DFT results

1. beta-Ge3N4 (P63/m), neutral Ge vacancy, 28-atom cell, Ge-rich: MS2 (remark: doubtful: it includes the strain energy of another functional's geometry) ΔE_f 8.19 eV